First-principles data

Ti at the Σ3 (111)[1-10] symmetric tilt grain boundary (coherent twin) in fcc Ir, substituting for Ir, 5.21 solute atoms per nm² | r2SCAN | closest Ti-Ir approach 2.68 Å | net atomic charge of the Ti solute from Bader analysis 1.61 e | solute-induced expansion normal to the boundary (relative to the clean boundary) 0.00 Å